DFT results

Crystal & Symmetry & Method & Remark & Result \\
\hline
TlFeBr$_4$ & Pnna & r²SCAN+U+rVV10 & - & mean Bader basin volume (Tl) 30.8 Å³; mean Bader basin volume (Fe) 12.2 Å³; mean Bader basin volume (Br) 38.1 Å³ \\
SrLaAl4 & F-43m & r²SCAN & metallic, and in good metals electrons carry most of the heat & bulk over shear modulus 1.38; longitudinal sound speed 5.43 km/s; transverse sound speed 3.30 km/s; mean sound speed 3.64 km/s; Debye temperature 382 K; minimum lattice thermal conductivity 0.83 W/(m K) \\
LaIrZn & Pnma & r²SCAN & - & resistivity times mean free path along worst axis 37.3 ×10⁻¹⁶ Ω m² \\
PrAuPb & P63/mmc & HSE & 4f levels left out & theoretical band gap 0.00 eV \\
CoInTeO$_6$ & P312 & HSE & - & theoretical least direct gap 3.83 eV; theoretical band gap with spin-orbit coupling 3.40 eV \\
TlCeMgCl$_6$ & P-31c & r²SCAN+U & - & theoretical least direct gap 2.15 eV; theoretical band gap with spin-orbit coupling 2.06 eV \\
Sc4GeAs2Se & P2/m & r²SCAN & - & nearest neighbours (Sc–As) 2.70 Å; nearest neighbours (Sc–Ge) 2.72 Å; nearest neighbours (Sc–Se) 2.76 Å \\
Y$_5$Fe$_2$Se$_2$ & Cmcm & r²SCAN & - & largest spin moment within a sphere 2.30 μB \\
Sc$_3$Co$_2$Sn$_3$ & Cmcm & r²SCAN & - & energy of formation -0.47 eV/atom \\
YZr$_3$N$_4$ & Cmmm & r²SCAN & - & resistivity times mean free path along worst axis 10.3 ×10⁻¹⁶ Ω m² \\
TlCaSBr & R3m & r²SCAN+rVV10 & - & distance to the next valence band 0.69 eV \\
C$_{25}$H$_{20}$N$_2$O$_8$ & P1 & r²SCAN+rVV10 & - & mean Bader basin volume (C) 9.5 Å³; mean Bader basin volume (H) 6.4 Å³; mean Bader basin volume (O) 16.2 Å³; mean Bader basin volume (N) 7.2 Å³ \\